Q: What does HSE06 hybrid DFT give for O on P's site in zinc-blende GaP in F-43m (charge 0, spin 1/2, about C3v symmetry, nucleus: P with 4 Ga at 2.35 to 2.36 Å, 2.36 Å from the atom with the most spin, mean of 3 alike)?
A: The integrated spin magnetization in the atom's Voronoi volume is 0.052 electrons, the net s-electron spin within the atom's projector augmented-wave sphere is 0.004 electrons, the p-projected spin magnetization within the atom's PAW sphere is 0.017 electrons and the integrated d spin density inside the atomic PAW sphere is 0.004 electrons.

Task: estimate the r2SCAN+rVV10 result for the reaction Mo(MeCp)(CO)2(NO) → O* + C8H7MoNO2* (Mo(MeCp)(CO)2(NO) = dicarbonyl(methylcyclopentadienyl)(nitrosyl)molybdenum) at a full inhibitor layer of (dimethylamino)trimethylsilane (bound by SiMe3(NMe2) → SiC5H14N* + ½ H2; 2.0 per nm²) on W (110), bare (surface cell area 1.48 nm²) (remark: not checked against measurements; the inhibitors move aside, over an unknown barrier).
Answer: ΔE_r for forming the adsorbed products from the non-interacting reactants -4.91 eV

Q: What does r2SCAN+rVV10 give for the reaction Al-N + H2 → Al-H + H-N of one molecule with one Al-N bond in vitreous AlN (at one 1.97 Å bond picked as typical, with the attacked Al bonded to 4 N, and the leaving N to 4 Al at angles of 89°, 107° and 112° to the bond, with the molecule beside it, before it reacts) (remark: a learned potential made the glass)?
A: The net Bader charge of the aluminum atom under attack is 2.41 e, the Bader charge on the leaving N atom is -2.38 e, the AIM charge on the attacking hydrogen atom from the reactant molecule is -0.03 e and the Bader charge on the transferred H atom is -0.08 e.

Q: What does HSE06 on r2SCAN geometries give for an O atom (bonded to 4 In; 2.82 Å from the defect) at interstitial H (charge +1; as a hydroxyl; nearest metals Zn at 2.4 Å, In at 2.7 Å, In at 2.7 Å, Zn at 2.8 Å and In at 2.9 Å) in amorphous In-Zn oxide (In:Zn = 2:1) (remark: such values missed their lab check; a learned potential made the glass; includes a lasting rearrangement of the glass)?
A: The ¹⁷O quadrupolar coupling constant C_Q is 2.24 MHz.

Task: estimate the HSE06 hybrid DFT result for an oxygen interstitial (O_i) in monoclinic gallium sesquioxide (charge -1, spin 1/2, about Ci symmetry, nucleus: Ga with 4 O at 1.81 to 1.86 Å, 6.06 Å from the atom with the most spin, mean of 2 alike) (remark: this charge is never the stable one; the isotropic part lacks core polarization).
Answer: smallest-magnitude principal value of the ⁶⁹Ga hyperfine tensor 3.89 MHz, intermediate-magnitude principal value of the ⁶⁹Ga hyperfine tensor 4.01 MHz and ⁶⁹Ga principal hyperfine coupling constant (largest in magnitude) 5.54 MHz

Task: estimate the ωB97M-V//ωB97X-D3(BJ) result for the gas-phase dissociative electron attachment e⁻ + InMeCl2 → InMeCl + Cl⁻ (remark: not checked against measurements).
Answer: thermodynamic threshold energy at 0 K 0.39 eV

Task: estimate the DFT (PBEsol) result for Ge diffusion along the Σ7 (321)[-111] symmetric tilt grain boundary in fcc Au (remark: the same calculation in r2SCAN missed its lab check).
Answer: segregation energy from the Au lattice interior, most stable bulk site as reference (negative = stable segregation) -0.62 eV

Task: estimate the r2SCAN meta-GGA result for cobalt incorporated on the aluminum sublattice (CoAl) in InAl7N8 (indium aluminum nitride) in Cm, no. 8 (ordered compound, not a random alloy, Wyckoff site 4b, 4 × N at d_avg = 1.89 Å).
Answer: number of unpaired electrons in the +2 charge state 0.0, number of unpaired electrons in the 0 charge state 4, number of unpaired electrons in the -1 charge state 3, μ_Co in the PAW sphere at defect charge state q = 0 2.83 μ_B and μ_Co in the PAW sphere at defect charge state q = -1 2.48 μ_B

Q: What does LAK on r2SCAN geometries give for an In atom (bonded to 5 O at 2.04 to 2.20 Å) in amorphous InGaZnO_x (In/Ga/Zn molar ratio 2/3/1) (undefected host, quenched structure no. 1) (remark: such values missed their lab check, which had only other elements; a learned potential made the glass)?
A: The QCC C_Q for In-115 is 257 MHz.

Q: What does LAK ΔSCF on r2SCAN geometries give for an O atom (neighbours Zn at 1.97 Å (which has 4 O), In at 2.10 Å (5 O), In at 2.15 Å (5 O), In at 2.55 Å (6 O); 3.25 Å from the defect) at interstitial H (charge -1; as H on metal; nearest metals Ga at 1.6 Å, In at 2.7 Å, Zn at 2.8 Å, In at 3.1 Å and Ga at 3.5 Å) in amorphous InGaZnO_x (In/Ga/Zn molar ratio 2/2/1) (remark: not checked against measurements; a learned potential made the glass; usually not the lowest form at this charge; includes a lasting rearrangement of the glass; without the cell's charged background, about 0.2 eV higher per unit of positive charge)?
A: The O 1s core-level binding energy shift relative to the O average in the defect-free film is 0.60 eV.

Q: What does B2GP-PLYP-D3(BJ)//ωB97X-D3(BJ) give for the gas-phase dissociative electron attachment e⁻ + Sn(vinyl)3 → Sn(vinyl)2⁻ + C2H3 (remark: not checked against measurements)?
A: The thermodynamic threshold energy at 0 K is 0.83 eV.

Task: estimate the ωB97M-V//r2SCAN+rVV10 result for the reaction N-H* + SiCl4 → N-SiCl3* + HCl on amorphous Si3N4 with 4.3×10¹⁴ cm⁻² NH2 and 4.3×10¹⁴ cm⁻² NH (surface cell area 1.16 nm²) (remark: r2SCAN+rVV10 missed its lab check on barriers; its edge-sharing tetrahedra may be unusually reactive; one patch of a glass that a learned potential made; the slab has a lower form).
Answer: transition-state level, with the zero of energy at the separated reactants -0.36 eV

Q: What does rev-vdW-DF2 give for the surface reaction Si2H6_ads → SiH3SiH2_ads + H_ads on single-crystal Mo(111) (remark: it probably has a faster way to split)?
A: The length of the breaking Si-H bond in the transition state is 2.26 Å, the modulus of the imaginary harmonic frequency of the transition structure on a rigid slab is 292 cm-1, the Q_ads^TS (Bader, net) is -0.83 e and the ZPVE correction to the forward barrier height is -0.04 eV.

Q: What does r2SCAN meta-GGA give for hydrogen diffusing interstitially in Mo-Al compound Mo3Al in Pm-3n, no. 223 (remark: not checked against measurements)?
A: The classical energy barrier to three-dimensional migration (no ZPE) is 0.33 eV and the ZPE-corrected migration barrier for 3D diffusion is 0.32 eV.

Q: What does rev-vdW-DF2//r2SCAN+rVV10 give for the reaction PH3(g) → PH2* + H* (dissociative adsorption) at the two atoms of one dimer (bare Ge and bare Ge) on clean Si(001)-2×1, with its top layer of Ge (2.36 nm² cell) (remark: not checked against measurements)?
A: The adsorption energy before reaction, E(adsorbed) − E(separated) is -0.89 eV and the energy of reaction, from isolated reactants to product is -1.29 eV.

Task: estimate the HISS + transition-state theory with a kT/h prefactor result for V_O near the interface of an amorphous Al2O3 layer on bixbyite In2O3(001) (0.1 Å into the amorphous Al2O3 from interface 1, total charge +1, reaction: H in the O vacancy → the vacancy + H on a nearby anion) (remark: one path at one site in one model; not checked against measurements).
Answer: log10 of the forward rate constant (s⁻¹) from the ZPE-corrected barrier at 125 °C -0.8, log10 of the forward rate constant (s⁻¹) from the ZPE-corrected barrier at 400 °C 5.0, log10 of the backward rate constant in s⁻¹, including ZPE correction, at 125 °C -2.4 and log10 of the backward rate constant in s⁻¹, including ZPE correction, at 400 °C 4.1

Task: estimate the rev-vdW-DF2 result for BH on Ru(0001).
Answer: nearest-neighbour B_ads–Ru_surf distance 2.11 Å and d_B–H of the adsorbed species 1.21 Å

Task: estimate the LDA on r2SCAN geometries result for slip by 1/2[1-10] on (111) in AlAs in F-43m (in the shuffle set, under 2% tensile biaxial strain in the plane) (remark: not checked against measurements).
Answer: unstable stacking fault energy γ_usf with in-plane relaxation also allowed 1011 mJ/m²

Q: What does ωB97X-D3(BJ) give for gaseous InMe2(OCH2CF3)⁻ (doublet, anion of: dimethyl(2,2,2-trifluoroethoxo)indium)?
A: The shortest distance from the central indium atom to a ligand carbon atom is 2.204 Å, the maximum In–C distance (central atom to ligand) is 2.219 Å, the R_In–O is 2.132 Å, the ∠C–In–C is 115 degrees, the smallest ∠(C–In–O) is 101 degrees and the largest C–In–O bond angle is 102 degrees.

Task: estimate the PBEsol (partly with r2SCAN force constants) + T-matrix and Boltzmann transport result for interstitial P in zinc-blende GaAs in F-43m (charge +1, no free-carrier scattering, 1e20 defects/cm³) (remark: the same calculation in r2SCAN missed its lab check on dopants that give free carriers; the defect's scattering is probably a little low; from a small supercell, whose images affect the defect strongly).
Answer: mean phonon relaxation rate due to defect scattering at 0.5 THz 0.77 ns⁻¹, mean phonon relaxation rate due to defect scattering at 1 THz 70 ns⁻¹, mean phonon relaxation rate due to defect scattering at 1.5 THz 63 ns⁻¹, mean phonon relaxation rate due to defect scattering at 2 THz 78 ns⁻¹, mean phonon relaxation rate due to defect scattering at 3 THz 68 ns⁻¹ and mean phonon relaxation rate due to defect scattering at 4 THz 69 ns⁻¹

Task: estimate the r2SCAN meta-GGA result for a Ga atom (bonded to 4 O at 1.81 to 1.90 Å) in amorphous In-Ga oxide (In:Ga = 1:1) (defect-free, quenched sample 4) (remark: such values missed their lab check; a learned potential made the glass).
Answer: ⁷¹Ga C_Q -11.4 MHz and η_Q 0.66

Q: What does r2SCAN meta-GGA give for an O atom (bonded to 1 In and 2 Ga; to 1 In and 3 Ga without the defect; 2.02 Å from the defect) at an O vacancy (charge 0; the missing O was bonded to 2 Ga and 1 Zn; nearest metals Ga at 1.3 Å, Zn at 1.9 Å, Ga at 2.5 Å, Ga at 3.1 Å and Zn at 3.4 Å) in amorphous-phase InGaZnO4 (remark: such values missed their lab check; a learned potential made the glass)?
A: The ¹⁷O quadrupolar coupling constant C_Q is 3.09 MHz and the η_Q is 0.64.

Task: estimate the PBE0-D3(BJ)//ωB97X-D3(BJ) result for the gas-phase ion-pair formation e⁻ + RuCpMe → RuCp⁺ + CH3⁻ + e⁻ (remark: not checked against measurements).
Answer: thermodynamic threshold energy at 0 K 8.68 eV

Task: estimate the rev-vdW-DF2 result for the reaction CH3CH(CH2)CH2* → CH3C(CH2)CH2* + H* on Al/Ir-terminated IrAl(110) (remark: not checked against measurements).
Answer: ΔE_r (each adsorbed species calculated separately) -0.59 eV